Within r²SCAN+rVV10, the (0 0 1) surface plane of PtV₅F₂₄ (No. 2) is found to have a semilocal ionisation energy of 8.56 eV and a semilocal electron affinity of 7.21 eV.
The (101̄0) surface plane of Rb₃Rh₂I₉ (No. 194) (against: TiO2) was studied in r²SCAN+rVV10 (remark: about 0.3 eV more on a face of like energy), where its semilocal ionisation energy equals 5.37 eV and its semilocal electron affinity equals 4.35 eV.
Within DFT (r2SCAN), the (1 0 1) surface plane of BaTe₃O₉ (No. 11) is found to have a semilocal ionisation energy of 5.05 eV and a semilocal electron affinity of 2.52 eV.
The (111) surface of InBrCl2 (Fddd) (atoms: as cut) was studied in r²SCAN+rVV10, where its semilocal ionisation energy equals 8.13 eV and its semilocal electron affinity equals 4.61 eV.
Within r²SCAN+rVV10, the (001) surface of CaCdP2S6 (C2) is found to have a semilocal ionisation energy of 6.80 eV and a semilocal electron affinity of 3.83 eV.
The (001) surface of Cd7Zn2(OH)Se2S6Cl (P21/m) was studied in r²SCAN+rVV10, where its semilocal ionisation energy equals 7.01 eV and its semilocal electron affinity equals 5.37 eV.
The (0001) surface plane of LiAsTeO₆ (No. 149) was studied in r²SCAN+rVV10, where its semilocal ionisation energy equals 7.82 eV and its semilocal electron affinity equals 4.34 eV.
Within r²SCAN+rVV10, the (1 1 0) surface plane of Cu₃VTe₂S₂ (No. 35) (against: TiO2) is found to have a semilocal ionisation energy of 4.30 eV and a semilocal electron affinity of 3.63 eV.
Within r²SCAN+rVV10, the (001) surface of HgBeO2 (P21) (against: Si) is found to have a semilocal ionisation energy of 6.94 eV and a semilocal electron affinity of 5.43 eV.
Within r²SCAN+rVV10, the (1 0 1) surface plane of HgF₂ (mercuric fluoride) (No. 136) is found to have a semilocal ionisation energy of 7.84 eV and a semilocal electron affinity of 6.33 eV.
The (1 0 0) surface plane of Ga(OH)₂F (No. 19) (against: InP) was studied in r²SCAN+rVV10 (remark: about 0.6 eV more on a face of like energy), where its semilocal ionisation energy equals 8.55 eV and its semilocal electron affinity equals 3.79 eV.
The (0 0 1) surface plane of Li₆O₂Te (No. 55) was studied in DFT (r2SCAN) (remark: from the mean of two faces 1.5 eV apart), where its semilocal ionisation energy equals 4.33 eV and its semilocal electron affinity equals 1.78 eV.
The (101) surface of Mg4CdS5 (C2/m) (against: water) was studied in r²SCAN+rVV10, where its semilocal ionisation energy equals 5.40 eV and its semilocal electron affinity equals 2.83 eV.
The (0001) surface plane of Ba₂PCl (No. 166) was studied in r²SCAN+rVV10 (remark: about 0.7 eV less on a face of like energy), where its semilocal ionisation energy equals 4.10 eV and its semilocal electron affinity equals 2.77 eV.
The (110) surface of Li2BiTaO6 (P2/c) was studied in r²SCAN+rVV10, where its semilocal ionisation energy equals 7.54 eV and its semilocal electron affinity equals 5.38 eV.
The (0001) surface of BaBi2V4O16 (P-3) was studied in r²SCAN+rVV10, where its semilocal ionisation energy equals 9.58 eV and its semilocal electron affinity equals 7.74 eV.
Within r²SCAN+rVV10, the (1 1 2) surface plane of InGa₂AlO₆ (No. 33) is found to have a semilocal ionisation energy of 7.58 eV and a semilocal electron affinity of 4.45 eV.
Within r²SCAN+rVV10, the (101̄0) surface plane of GeSi₁₅C₁₆ (No. 156) (against: water) is found to have a semilocal ionisation energy of 5.52 eV and a semilocal electron affinity of 3.26 eV.
Within r²SCAN+rVV10, the (100) surface of MoO2Cl2 (Fmm2) is found to have a semilocal ionisation energy of 8.23 eV and a semilocal electron affinity of 5.75 eV.
Within r²SCAN+rVV10, the (1 0 0) surface plane of LiMoO₂(AsO₄) (No. 33) is found to have a semilocal ionisation energy of 8.53 eV and a semilocal electron affinity of 5.61 eV.
Within r²SCAN+rVV10, the (10-1) surface of K2NaBiO4 (P2/c) (against: water) is found to have a semilocal ionisation energy of 4.71 eV and a semilocal electron affinity of 3.06 eV.
The (11-1) surface of ScAsO4 (P21/c) was studied in r²SCAN+rVV10, where its semilocal ionisation energy equals 7.07 eV and its semilocal electron affinity equals 4.36 eV.
The (0 1 0) surface plane of Na₂CaTeBr₂ (No. 72) (against: InP) was studied in DFT (r2SCAN) (remark: from the mean of two faces 0.6 eV apart), where its semilocal ionisation energy equals 4.82 eV and its semilocal electron affinity equals 1.64 eV.
The (100) surface of CdAs2 (I4122) (against: TiO2) was studied in r²SCAN+rVV10, where its semilocal ionisation energy equals 5.35 eV and its semilocal electron affinity equals 4.73 eV.
The (1 0 0) surface plane of SrHfSiO₅ (No. 15) (against: GaN) was studied in DFT (r2SCAN), where its semilocal ionisation energy equals 6.61 eV and its semilocal electron affinity equals 1.29 eV.
Within r²SCAN+rVV10, the (001) surface of KBaBi(BO3)2 (C2/m) (against: Si) is found to have a semilocal ionisation energy of 4.12 eV and a semilocal electron affinity of 0.65 eV.
The (10-14) surface of PbHf2Ge9O24 (P-31m) was studied in DFT (r2SCAN), where its semilocal ionisation energy equals 8.18 eV and its semilocal electron affinity equals 6.20 eV.
The (201) surface of ThHf2O6 (Pnma) (against: GaN) was studied in DFT (r2SCAN) (remark: about 0.7 eV more on a face of like energy), where its semilocal ionisation energy equals 6.40 eV and its semilocal electron affinity equals 1.15 eV.
Within r²SCAN+rVV10, the (0 1 0) surface plane of BeAu₂O₃(OH)F (No. 63) is found to have a semilocal ionisation energy of 8.41 eV and a semilocal electron affinity of 6.62 eV.
The (0001) surface of Ga2Al2Ge4TeSe3 (R3m) (against: TiO2) was studied in r²SCAN+rVV10 (remark: from the mean of two unlike faces), where its semilocal ionisation energy equals 4.87 eV and its semilocal electron affinity equals 4.00 eV.
Within r²SCAN+rVV10, the (1 0 0) surface plane of RbAg₂VO₄ (No. 121) (atoms: as cut) is found to have a semilocal ionisation energy of 5.88 eV and a semilocal electron affinity of 4.21 eV.
Within r²SCAN+rVV10, the (0 1 0) surface plane of Li₃VO₄ (lithium orthovanadate) (No. 31) is found to have a semilocal ionisation energy of 6.73 eV and a semilocal electron affinity of 2.28 eV.